First-principles data

DFT (PBEsol) gives GaB2NAs2 (P3m1) (at 1.5 GPa) a volume per atom of 12.9 Å³ per atom.

MACE-MPA-0 (machine-learned potential) gives CsPd2H (Fd-3m) a polycrystalline shear modulus in the Voigt-Reuss-Hill approximation of 15.08 GPa, a Young's modulus E in the Hill approximation of 41.64 GPa, a c11 of 74.26 GPa, a c12 of 50.33 GPa, a c44 of 17.60 GPa and a Poisson's ratio from the Hill-averaged bulk and shear moduli of 0.381.